Calculated properties

Task: estimate the HISS+SOC result for the (010) surface of V4NiGa (Cmmm) (12.4 Å film) (remark: doubtful: it includes the strain energy of another functional's geometry).
Answer: surface energy 3.8 J m-2

Q: What does HSE06 give for the (101) surface of TiZn (P4/mmm) (13.5 Å film) (remark: doubtful: it includes the strain energy of another functional's geometry)?
A: The surface energy is 2.0 J m-2.

Task: estimate the optB88-vdW result for the (100) surface plane of CaPd4In2 intermetallic (P42/mnm, no. 136) (thickness t = 3.9 Å) (remark: doubtful: it includes the strain energy of another functional's geometry).
Answer: surface energy 1.2 J m-2

Task: estimate the HSE03 result for the (010) surface plane of yttrium lutetium scandium oxide Y2LuScO6 (P21/c, no. 14) (thickness t = 10.9 Å) (remark: doubtful: it includes the strain energy of another functional's geometry).
Answer: surface energy 1.4 J m-2

Task: estimate the PBEsol result for the (100) surface of NbRuNiAl (I-4m2) (4.0 Å film).
Answer: surface energy 2.4 J m-2

Task: estimate the HISS result for the (010) surface of Sr2Pb (Pnma) (10.9 Å film) (remark: doubtful: it includes the strain energy of another functional's geometry).
Answer: surface energy 0.6 J m-2

Task: estimate the PBEsol result for the (010) surface plane of Sr3Pd2Sn3 intermetallic (C2/m, no. 12) (thickness t = 4.7 Å).
Answer: surface energy 1.0 J m-2

Q: What does PBEsol give for the (010) surface of Cd2Hg2STe3 (Cm) (11.2 Å film)?
A: The surface energy is 0.2 J m-2.

Task: estimate the HSE06 result for the (001) surface of Pt6Ni5P (Immm) (17.2 Å film) (remark: doubtful: it includes the strain energy of another functional's geometry).
Answer: surface energy 1.8 J m-2

Task: estimate the PET-MAD-S 1.6 (machine-learned potential) result for the (110) surface plane of Ta5W4Cu intermetallic (P4/mmm, no. 123) (thickness t = 4.5 Å).
Answer: surface energy 2.9 J m-2

Q: What does r2SCAN give for the (100) surface plane of aluminum molybdenum oxide Al2MoO6 (P42/mnm, no. 136) (thickness t = 4.5 Å)?
A: The surface energy is 1.2 J m-2.

Q: What does MACE-MPA-0 (machine-learned potential) give for the (110) surface plane of HfTiFeIr intermetallic (F-43m, no. 216) (thickness t = 8.8 Å)?
A: The surface energy is 1.8 J m-2.

Q: What does r2SCAN+SOC give for the (010) surface plane of indium bismuth sulfide InBiS2 (P21/m, no. 11) (thickness t = 11.1 Å) (remark: doubtful: it includes the strain energy of another functional's geometry)?
A: The surface energy is 0.3 J m-2.

Q: What does PET-OMat-S (machine-learned potential) give for the (001) surface plane of lanthanum platinum silicide La3Pt2Si4 (C2/m, no. 12) (thickness t = 8.3 Å)?
A: The surface energy is 1.0 J m-2.

Task: estimate the PBEsol result for the (100) surface of Zr3Fe (Cmcm) (8.1 Å film).
Answer: surface energy 2.0 J m-2

Q: What does HSE06 give for the (11-20) surface plane of AsLaSbY (R3m, no. 160) (thickness t = 8.6 Å) (remark: doubtful: it includes the strain energy of another functional's geometry)?
A: The surface energy is 1.1 J m-2.